DFT results

r²SCAN on HSE06 geometries run on Si, Fe_Si center, charge 0, spin 2, about Cs symmetry, nucleus: Si with 3 Si at 2.34 to 2.35 Å and 1 Fe at 2.39 Å, 2.39 Å from the atom with the most spin finished: site spin magnetisation (Voronoi-cell integration) = 0.134 electrons